DFT results

orthorhombic AsCuTe (Pnma); r²SCAN; bulk elastic modulus 60 GPa
Bi2Ga4S9 (P21/m), no spin; r2SCAN+rVV10; density ρ 5.20 g/cc; crystal binding energy relative to isolated atoms 3.62 eV atom⁻¹